With AM05, we obtain for MoNbN2 (11-20) (P-6m2) (5.9 Å film) (remark: doubtful: it includes the strain energy of another functional's geometry) an E_surf of 2.1 J/m². Calculations on Ag2LiGe (110) (Fm-3m) (6.8 Å film) with MACE-MPA-0 (machine-learned potential) yield an E_surf of 0.7 J/m². Calculations on the (110) surface of Co (Fm-3m) (4.9 Å film) with CHGNet 0.3.0 (machine-learned potential) yield an E_surf of 1.7 J/m². Experiment gives Co (Fm-3m) a mean surface energy of 1.95 J/m² (solid at melting point). With SevenNet-l3i5 (machine-learned potential), we obtain for TiBrCl (100) (P4/nmm) (9.2 Å film) (remark: doubtful: the cells may differ in a second way, such as a distortion that only some of them made, so their differences needn't come from the stated change) an E_surf of -0.3 J/m². Calculations on AlB2N3 (100) (I-4m2) (5.4 Å film) with PET-OMAD-S+D3(BJ) (machine-learned potential) yield an E_surf of 1.4 J/m². With MEAM (force field), we obtain for NiFeMn2 (110) (P4mm) (3.5 Å film) an E_surf of 1.8 J/m². Calculations on MoWN2 (110) (I4mm) (4.0 Å film) with PET-OMat-S (machine-learned potential) yield an E_surf of 1.7 J/m². With PBEsol, we obtain for Al3CuPt (11-20) (P3m1) (4.2 Å film) an E_surf of 1.4 J/m². Calculations on NiPtCo (001) (P2/m) (19.2 Å film) with EAM (force field) yield an E_surf of 2.6 J/m². Calculations on scandium aluminate (11-20) (R3c) (7.7 Å film) with rigid-ion Morse (force field) yield an E_surf of 2.1 J/m². With PET-OMAD-S (machine-learned potential), we obtain for MoW (010) (Pmm2) (11.1 Å film) an E_surf of 3.3 J/m². With PBEsol, we obtain for α-zirconium (11-20) (4.8 Å film) (remark: doubtful: it includes the strain energy of another functional's geometry) an E_surf of 2.0 J/m². When Zr (α (hcp), P63/mmc) is measured, the mean surface energy is 1.9 J/m². Calculations on Al2SeS (100) (Pmn21) (7.5 Å film) with PBE yield an E_surf of 0.5 J/m². Calculations on AlTiAs (010) (Fdd2) (4.4 Å film) with PBE yield an E_surf of 1.3 J/m². Calculations on wurtzite aluminum nitride (10-10) (10.8 Å film) with LAK (remark: doubtful: it includes the strain energy of another functional's geometry) yield an E_surf of 2.4 J/m². Calculations on BiZn (001) (Pbca) (12.4 Å film) with PET-OMAD-S (machine-learned potential) yield an E_surf of 0.2 J/m². With PBEsol, we obtain for the (100) surface of WGeSi (I4mm) (8.1 Å film) an E_surf of 2.6 J/m². With PBEsol, we obtain for the (111) surface of fluorite CdF2 (Fm-3m) (12.7 Å film) (remark: doubtful: it includes the strain energy of another functional's geometry) an E_surf of 0.4 J/m². With PBE+D3(BJ), we obtain for Al5P3As2 (100) (Imm2) (7.9 Å film) (remark: doubtful: it includes the strain energy of another functional's geometry) an E_surf of 1.1 J/m². Calculations on TiHf (100) (C2) (14.4 Å film) with LDA (remark: doubtful: it includes the strain energy of another functional's geometry) yield an E_surf of 2.5 J/m². With PBE, we obtain for CoReP (010) (Pnma) (7.6 Å film) an E_surf of 2.2 J/m². With PBE, we obtain for Mo2NbCN2 (11-20) (P3m1) (8.8 Å film) an E_surf of 2.5 J/m². Calculations on ZnMg2O3 (100) (C2/m) (12.8 Å film) with PBE+D3(BJ) (remark: doubtful: it includes the strain energy of another functional's geometry) yield an E_surf of 1.3 J/m². With r²SCAN, we obtain for the (0001) surface of β-Si3N4 (P63/m) (7.3 Å film) (remark: doubtful: it includes the strain energy of another functional's geometry) an E_surf of 3.0 J/m². When Si3N4 (phase not stated) is measured, the mean surface energy is 1.8 J/m² (clean powder surface). With PBEsol, we obtain for FeCo (110) (Pm-3m) (7.9 Å film) an E_surf of 2.6 J/m². With vdW-DF-cx, we obtain for the (100) surface of NbCrN (P4/nmm) (7.5 Å film) (remark: doubtful: the cells may be in different spin or electronic states, so their differences needn't come from the stated change) an E_surf of 3.7 J/m². Calculations on YKS2 (11-20) (R-3m) (4.1 Å film) with revPBE (remark: doubtful: it includes the strain energy of another functional's geometry) yield an E_surf of 0.4 J/m². Calculations on sphalerite zinc telluride (110) (13.1 Å film) with PBE yield an E_surf of 0.2 J/m². In experiments on it, the surface energy is 0.56 J/m² ((110) face, fracture energy, fracture experiments). Calculations on the (010) surface of WMo4 (Fmmm) (6.6 Å film) with LDA yield an E_surf of 3.4 J/m². With r²SCAN, we obtain for SnNi2Sc2 (100) (P4/mbm) (7.1 Å film) (remark: doubtful: it includes the strain energy of another functional's geometry) an E_surf of 1.5 J/m². With rigid-ion Morse (force field), we obtain for a (001)-oriented surface of reidite (zirconium silicate) (I41/a) (5.3 Å film) an E_surf of 1.7 J/m². Calculations on HgZnTe2 (11-20) (R3m) (11.3 Å film) with PBE+U (remark: doubtful: it includes the strain energy of another functional's geometry) yield an E_surf of 0.1 J/m².